First-principles data

Compound & Space group & Method & Remark & Mixing enthalpy with respect to P4/nmm ScNbGe and P4/nmm ScNbSn [meV/atom] \\
\hline
ordered ScNbSn₀.₅Ge₀.₅ & Imma & AM05 & doubtful: it includes the strain energy of another functional's geometry & 22.85 \\